Calculated properties

[RPBE//r2SCAN+rVV10] fluorinated m-ZrO2(-111) with 18.0 F/nm², ligand transfer F* + AlCl3 → Cl* + AlFCl2, which hands Cl to a top Zr atom (originally bonded to 5 F and 3 O), 1.33 nm² slab cell (remark: r2SCAN+rVV10 missed its lab check on barriers; a higher saddle may lie on the way; a more strongly bound state lies off this path; the starting site has a lower form; the surface is metastable, as it has a lower form): overall energy barrier, desorption included (largest energy rise from any state to any later state) = 1.18 eV
[BEEF-vdW on rescaled rev-vdW-DF2 geometries] outward migration of boron at the Si/Ti-terminated (0001) surface of Ti5Si3, 2.1 B atoms/nm², from the lowest-energy site at a depth of 2.15–4.3 Å to the lowest-energy site within 2.15 Å below the surface (remark: not checked against measurements): zero-point-exclusive overall barrier height = 3.12 eV
[HSE06-D3(BJ)//r2SCAN+rVV10 with a CCSD(T) cluster correction] β-Si3N4(0001) surface with 6.0 NH2 groups and 6.0 NH groups per nm², etch step (*N)2(*NH)Si(OH) + HF(g) + H2O(g) → (*N)2SiF(OH)···*NH2 + H2O(g) (HF adding across the Si-N back bond (to *NH), with H2O as the proton's relay), A_cell = 1.50 nm² (remark: r2SCAN+rVV10 missed its lab check on barriers; a better way to the gas may need less; a proton is already shared or passed in the adsorbed state): overall activation energy (maximum energy rise from any state to any later state, desorption included) = 1.87 eV
[RPBE on rescaled rev-vdW-DF2 geometries] outward hydrogen transport at the (10-11)-oriented ruthenium surface, H_sub → H_ads between lowest-energy sites, starting depth ≤ 2.15 Å, weakest-bound of 10 adatoms per cell (15.1 nm⁻²), the rest coadsorbed (remark: not checked against measurements; the saddle leads to a state with another adatom moved): zero-point-exclusive overall barrier height = 0.42 eV
[RPBE//r2SCAN+rVV10] AlN(10-10) with NH2 on every surface Al and H on every surface N, one per atom, reaction N-H* + N-Hf(NH2)3* → (N)2Hf(NH2)2* + NH3 (condensation; following N-H* + HfCl4 → N-HfCl3* + HCl and then N-HfCl3* + NH3 → N-HfCl2(NH2)* + HCl and then N-HfCl2(NH2)* + NH3 → N-HfCl(NH2)2* + HCl and then N-HfCl(NH2)2* + NH3 → N-Hf(NH2)3* + HCl; the grafted Hf is bonded to one NH and one NH2 of the surface), in-plane supercell area 0.93 nm² (remark: not checked against measurements; the path ends above the lowest product, and the step's own rise may be far lower): overall activation energy, largest rise from any state to a later one, with desorption included = 0.94 eV
[r2SCAN+rVV10 on rescaled rev-vdW-DF2 geometries] O penetration into Pt(111), O overlayer of areal density 4.2 nm⁻² (2 atoms per cell), most weakly held atom penetrating from its optimal site on the surface to its optimal site no more than 2.15 Å beneath it, remainder left adsorbed (remark: not checked against measurements): zero-point-exclusive overall barrier height = 1.54 eV
[rev-vdW-DF2] inward diffusion of H at the Si-terminated (021) face of the C49 phase of TiSi2, axes a < c < b, the most weakly bound atom of an adsorbed layer of 9.8 H atoms/nm² (8 per cell), with the others left on the surface, from its most stable site on the surface to that up to 2.37 Å deep (remark: not checked against measurements; the real surface would probably be partly covered by its own adatoms): zero-point-exclusive overall barrier height = 1.06 eV, zero-point energy (ZPE) contribution to the activation barrier = 0 eV, attempt frequency ν_0 (T = 300 °C) = 8.7e+12 s⁻¹
[HSE06-D3(BJ)//r2SCAN+rVV10] hydroxylated (-111) surface of monoclinic HfO2, bearing 2.3 terminal and 2.3 bridging OH groups per square nanometre, reaction O-H* + O-HfBr3* → (O)2HfBr2* + HBr (later ligand exchange; following O-H* + HfBr4 → O-HfBr3* + HBr; the grafted Hf is bonded to two O and one OH of the surface), in-plane supercell area 1.31 nm² (remark: r2SCAN+rVV10 missed its lab check on barriers; a lower path may exist; other bonds change too; the path ends above the lowest product, and the step's own rise may be far lower; the saddle may be that of another motion): overall activation energy, largest rise from any state to a later one, with desorption included = 2.63 eV
[r2SCAN+rVV10 on rescaled rev-vdW-DF2 geometries] outward transport of fluorine atoms at the IrSi (011) facet terminated by silicon, cell axes with b < a < c, 1.3 F/nm², from the most stable site within the top 2.15 Å out to the most stable site on the surface (remark: not checked against measurements; a host atom moved far off its site; the saddle leads to a state with a displaced host atom): zero-point-exclusive overall barrier height = 1.76 eV
[ωB97M-V//r2SCAN+rVV10] hydroxylated tetragonal SrTiO3(001), SrO-terminated, with 3.3 OH bridging two Sr and 3.3 lattice OH per nm², etch step *Ti + *OH + HF(g) + NH3(g) → *Ti-F + H2O(g) + NH3(g) (HF turning OH into H2O, with NH3 as the proton's relay, with its F going to Ti), 1.21 nm² slab cell (remark: not checked against measurements; a better way to the gas may need less; a higher saddle may lie on the way; the saddle covers only a later part of the step; the surface is metastable, as it has a lower form): overall energy barrier, desorption included (largest energy rise from any state to any later state) = 2.44 eV
[rev-vdW-DF2//r2SCAN+rVV10] RuAl(110) surface carrying 1.0 Br atoms per nm² on its terrace, etch step *RuBr + *Br → RuBr2(g) (the Ru is an adatom, and takes Br from the terrace), 1.00 nm² slab cell (remark: not checked against measurements; a higher saddle may lie on the way; its electronic state is in doubt; r2SCAN+rVV10's magnetism here may be an artefact; the open-shell product is less sure): overall energy barrier, desorption included (largest energy rise from any state to any later state) = 5.36 eV
[BEEF-vdW on rescaled rev-vdW-DF2 geometries] inward migration of O at the ScSi(010) surface with Sc termination, axis convention c < a < b, 1.7 atoms/nm² of O, most stable adsorption site to most stable site at depth ≤ 2.15 Å (remark: not checked against measurements; run without spin, though it may be magnetic): zero-point-exclusive overall barrier height = 2.43 eV
[rev-vdW-DF2//r2SCAN+rVV10] Ta(110) with its terrace covered by 3.3 Br per nm², etch step *TaBr + *Br → TaBr2(g) (the Ta is an adatom, and takes Br from the terrace), 1.23 nm² slab cell (remark: not checked against measurements; its electronic state is in doubt; the open-shell product is less sure; the saddle may be that of another motion): overall energy barrier, desorption included (largest energy rise from any state to any later state) = 5.79 eV
[r2SCAN+rVV10 on rescaled rev-vdW-DF2 geometries] P penetration into NiSi(111) (Ni/Si termination), b < a < c setting, 1.3 P/nm², from the most stable surface site to the most stable site within 2.15 Å of the surface (remark: not checked against measurements; the saddle leads to a state with a displaced host atom): zero-point-exclusive overall barrier height = 3.65 eV
[RPBE//r2SCAN+rVV10] surface-fluorinated α-Al2O3(0001), 10.2 F nm⁻², ligand transfer F* + SiHCl(CH3)2 → Cl* + SiHF(CH3)2, which hands Cl to a top Al atom (originally bonded to 2 O and 2 F), 1.37 nm² slab cell (remark: r2SCAN+rVV10 missed its lab check on barriers; a more strongly bound state lies off this path; the starting site has a lower form): overall energy barrier, desorption included (largest energy rise from any state to any later state) = 0.64 eV
[HSE06-D3(BJ)//r2SCAN+rVV10] α-cristobalite SiO2(101) at 4.9 NH2/nm², etch step (*O)2Si(OH)2 + H2O(g) + H2O(g) → (*O)Si(OH)3 + *OH + H2O(g) (H2O breaking the Si-O back bond, with a second H2O as the proton's relay; once the site has reacted with 1 H2O), A_cell = 1.63 nm² (remark: r2SCAN+rVV10 missed its lab check on barriers; a better way to the gas may need less; a higher saddle may lie on the way; a lower path may exist; the surface is metastable, as it has a lower form): overall activation energy (maximum energy rise from any state to any later state, desorption included) = 1.22 eV
[HSE06-D3(BJ)//r2SCAN+rVV10] H/Ge(100)-(2×1) with H-Ge-Ge-H dimers, etch step (*Ge)2(*GeH)Ge• + Cl2(g) → (*Ge)2(*GeH)GeCl + Cl(g) (the dangling bond taking Cl from Cl2), A_cell = 1.28 nm² (remark: this method missed its lab check on barriers; no saddle was found; other bonds change too; semilocal DFT tends to lower or remove radicals' barriers; the barrier from the intact adsorbed state is unknown): overall activation energy (maximum energy rise from any state to any later state, desorption included) = 1.60 eV
[rev-vdW-DF2//r2SCAN+rVV10] ZnF2 (110), ligand transfer F* + AlCl(CH3)2 → CH3* + AlFCl(CH3), which hands CH3 to a top Zn atom (originally bonded to 5 F; already with 1 CH3 in place of as many F), 1.65 nm² slab cell (remark: r2SCAN+rVV10 missed its lab check on barriers; a higher saddle may lie on the way; a lower path may exist; other bonds change too; the barrier may be largely the molecule's release from another site; the ligand ends on another atom): overall energy barrier, desorption included (largest energy rise from any state to any later state) = 2.01 eV
[HSE06-D3(BJ)//r2SCAN+rVV10] hydroxylated bixbyite In2O3(111), with 3.4 bridging OH per nm², etch step *In + *OH + HBr(g) → *In-Br + H2O(g) (HBr turning OH into H2O), 1.78 nm² cell (remark: not checked against measurements; a better way to the gas may need less; no saddle was found): overall activation energy (maximum energy rise from any state to any later state, desorption included) = 0.97 eV
[rev-vdW-DF2//r2SCAN+rVV10] fluorinated β-Ga2O3(010) with 11.6 F/nm², ligand transfer F* + SiH2Cl2 → Cl* + SiH2FCl, which hands Cl to a top Ga atom (originally bonded to 3 F and 2 O), 1.37 nm² slab cell (remark: r2SCAN+rVV10 missed its lab check on barriers; a lower path may exist; a more strongly bound state lies off this path; the ligand ends on another atom; the surface is metastable, as it has a lower form): overall energy barrier, desorption included (largest energy rise from any state to any later state) = 0.07 eV
[RPBE//r2SCAN+rVV10] 5-coordinate surface site on α-AlF3(01-12), ligand transfer F* + AlCl(CH3)2 → CH3* + AlFCl(CH3), which hands CH3 to a top Al atom (originally bonded to 5 F), 1.92 nm² slab cell (remark: r2SCAN+rVV10 missed its lab check on barriers; a higher saddle may lie on the way; a lower path may exist; a more strongly bound state lies off this path; the saddle may be that of another motion): overall energy barrier, desorption included (largest energy rise from any state to any later state) = 1.93 eV
[HSE06-D3(BJ)//r2SCAN+rVV10 with a CCSD(T) cluster correction] fully hydrogen-covered diamond(111), a single H on each outermost C, etch step (*C)3CH + F(g) → (*C)3C• + HF(g) (F• taking H), 0.88 nm² slab cell (remark: this method missed its lab check on barriers; no saddle was found; semilocal DFT tends to lower or remove radicals' barriers): overall energy barrier, desorption included (largest energy rise from any state to any later state) = 0.34 eV
[r2SCAN+rVV10 on rescaled rev-vdW-DF2 geometries] outward transport of fluorine atoms at the NiAl (100) facet terminated by aluminum, initial state: most stable site 2.15–4.3 Å deep, final state: most stable subsurface site down to 2.15 Å, moving atom: the most weakly adsorbed of 3 F per cell (4.5 nm⁻²), others remain adsorbed (remark: not checked against measurements): zero-point-exclusive overall barrier height = 0.15 eV
[RPBE//r2SCAN+rVV10] amorphous Ta2O5 surface bearing 4.7 OH per square nanometer, etch step *Ta + *OH + HCl(g) + H2O(g) → *Ta-Cl + H2O(g) + H2O(g) (HCl turning OH into H2O, with H2O as the proton's relay), Ta site with six starting O neighbours at 1.90, 1.90, 1.90, 2.04, 2.09, 2.10 Å, cell area 1.27 nm² (remark: not checked against measurements; a better way to the gas may need less; a higher saddle may lie on the way; one patch of a glass that a learned potential made; the saddle covers only a later part of the step; the surface is metastable, as it has a lower form): overall activation energy (maximum energy rise from any state to any later state, desorption included) = 1.21 eV
[RPBE on rescaled rev-vdW-DF2 geometries] outward fluorine transport at the (0001)-oriented titanium surface, initial state: most stable subsurface site down to 2.15 Å, final state: most stable surface site, 1.9 F atoms nm⁻² (remark: not checked against measurements; magnetic, but relaxed without spin): zero-point-exclusive overall barrier height = 0.13 eV
[RPBE//r2SCAN+rVV10] Si(100)-(2×1)-H with singly H-terminated dimer atoms, reaction Si-H* + Ni(iPr-amd)2 → Si-Ni(iPr-amd)* + HiPr-amd (ligand exchange on a hydrogen-ended surface; iPr-amd = N,N'-diisopropylacetamidinato), in-plane supercell area 1.18 nm² (remark: not checked against measurements; a lower path may exist; a spin crossing wasn't calculated): overall activation energy, largest rise from any state to a later one, with desorption included = 2.70 eV
[HSE06-D3(BJ)//r2SCAN+rVV10] fluorinated bixbyite Y2O3(111), with 9.3 F per nm², etch step *YF2 + *O + HF(g) + HF(g) → *YF2-F + *O-H + HF(g) (HF splitting its H-F bond over YF2 and O, with a second HF as the proton's relay), initial Y coordination: O at 2.20, O at 2.22, O at 2.28, O at 2.33, F at 2.29, F at 2.38 Å, lateral cell area 1.94 nm² (remark: not checked against measurements; no saddle was found; the barrier from the intact adsorbed state is unknown; the surface has many forms, and lower ones may exist): overall activation energy (maximum energy rise from any state to any later state, desorption included) = 0.78 eV
[BEEF-vdW on rescaled rev-vdW-DF2 geometries] outward diffusion of N at the Rh(100) surface, the most weakly bound atom of an adsorbed layer of 10.4 N atoms/nm² (6 per cell), with the others left on the surface, from its most stable site up to 2.15 Å deep to that on the surface (remark: not checked against measurements; a whole plane shifted sideways, so it may depend on the slab's size; metastable, as a structure with one of the layer's atoms under the surface lies lower; a lower route may have been missed): zero-point-exclusive overall barrier height = 0.40 eV
[r2SCAN+rVV10 on rescaled rev-vdW-DF2 geometries] inward diffusion of N at the Nb(110) surface, 1.6 N atoms/nm², from its most stable site on the surface to that up to 2.15 Å deep (remark: the same calculation in rev-vdW-DF2 missed its lab check): zero-point-exclusive overall barrier height = 1.28 eV
[rev-vdW-DF2] O penetration into Ir(100), from the most stable adsorbed state of O to its most stable absorbed state at depth ≤ 2.15 Å, at 1.7 atoms/nm² (remark: this method missed its lab check; the real surface reconstructs, unlike this one): zero-point-exclusive overall barrier height = 3.41 eV, zero-point energy (ZPE) contribution to the activation barrier = -0.01 eV, attempt frequency ν_0 (T = 300 °C) = 3e+12 s⁻¹
[rev-vdW-DF2//r2SCAN+rVV10] CuCl (110), ligand transfer Cl* + Hdmae → dmae* + HCl (dmae = 2-dimethylaminoethoxide), which hands dmae to a top Cu atom (originally bonded to 3 Cl), 1.60 nm² slab cell (remark: r2SCAN+rVV10 missed its lab check on barriers; a bond has opened before the start, over an unknown barrier; a lower path may exist; other bonds change too; the product has a lower form; the saddle may be that of another motion; the whole slab distorted, so it may not be the real surface): overall energy barrier, desorption included (largest energy rise from any state to any later state) = 1.98 eV
[RPBE//r2SCAN+rVV10] 5-fold site on the ScF3(100) surface, ligand transfer F* + AlCl(CH3)2 → CH3* + AlFCl(CH3), which hands CH3 to a top Sc atom (originally bonded to 5 F; already with 2 CH3 in place of as many F), 1.62 nm² slab cell (remark: r2SCAN+rVV10 missed its lab check on barriers; a lower path may exist; other bonds change too; the product has a lower form): overall energy barrier, desorption included (largest energy rise from any state to any later state) = 2.78 eV